First-principles data

| Compound | Symmetry | Theory | Electron effective mass m* [m_0] |
|---|---|---|---|
| Sn₂RbN₃O₁₂ | R3̄ | MS2 | 0.68 |